With r2SCAN meta-GGA, we obtain for Ti3Rh2Pt [Cmmm, orthorhombic] a field gradient Vzz (Pt) of 6.10 ×10²¹ V/m² and a field gradient's asymmetry (Pt) of 0.08. Calculations on Y3Mg3RhCuAu [P-6, hexagonal] with r2SCAN meta-GGA yield a field gradient Vzz (Au) of 17.5 ×10²¹ V/m², a field gradient's asymmetry (Au) of 0.00, a quadrupole coupling size (Au) of 232 MHz and a highest NQR line (Au) of 116 MHz. Calculations on BaCu2Au3 [P6/mmm, hexagonal] with r2SCAN meta-GGA yield a field gradient Vzz (Au) of 23.4 ×10²¹ V/m², a field gradient's asymmetry (Au) of 0.63, a quadrupole coupling size (Au) of 310 MHz and a highest NQR line (Au) of 165 MHz. Calculations on BaAg2AuBr8 [P-1, triclinic] with r2SCAN+rVV10 yield a field gradient Vzz (Ag) of -4.25 ×10²¹ V/m² and a field gradient's asymmetry (Ag) of 0.81. Calculations on ZrPt2Zn3 [P6/mmm, hexagonal] with r2SCAN meta-GGA yield a field gradient Vzz (Pt) of 8.07 ×10²¹ V/m² and a field gradient's asymmetry (Pt) of 0.00. Calculations on C6H6Cl2HgN2O [P-1, triclinic] with r2SCAN+rVV10 yield a field gradient Vzz (Hg) of 27.3 ×10²¹ V/m², a field gradient's asymmetry (Hg) of 0.53, a quadrupole coupling size (Hg) of 256 MHz and a highest NQR line (Hg) of 134 MHz. With r2SCAN meta-GGA, we obtain for GdPdPtIn [P63mc, hexagonal] a field gradient Vzz (Pt) of -4.15 ×10²¹ V/m² and a field gradient's asymmetry (Pt) of 0.00. Calculations on Rh6IrPd [C2/m] with r2SCAN meta-GGA yield a field gradient Vzz (Ir) of -1.67 ×10²¹ V/m², a field gradient's asymmetry (Ir) of 0.29, a quadrupole coupling size (Ir) of 32.9 MHz and a highest NQR line (Ir) of 16.7 MHz. With r2SCAN meta-GGA, we obtain for La2AgAuZn4 [Amm2] a field gradient Vzz (Au) of 24.8 ×10²¹ V/m², a field gradient's asymmetry (Au) of 0.41, a quadrupole coupling size (Au) of 327 MHz and a highest NQR line (Au) of 168 MHz. With r2SCAN meta-GGA, we obtain for Na2OsO5(O2) [P21] a field gradient Vzz (Os) of -45.6 ×10²¹ V/m², a field gradient's asymmetry (Os) of 0.56, a quadrupole coupling size (Os) of 949 MHz and a highest NQR line (Os) of 499 MHz. With r2SCAN+rVV10, we obtain for Ba6AuAs2N [P21/c, monoclinic] a field gradient Vzz (Au) of -35.9 ×10²¹ V/m², a field gradient's asymmetry (Au) of 0.25, a quadrupole coupling size (Au) of 474 MHz and a highest NQR line (Au) of 240 MHz. With r2SCAN meta-GGA, we obtain for IrCu5Ga2 [Pbam, orthorhombic] a field gradient Vzz (Ir) of -13.0 ×10²¹ V/m², a field gradient's asymmetry (Ir) of 0.97, a quadrupole coupling size (Ir) of 256 MHz and a highest NQR line (Ir) of 147 MHz.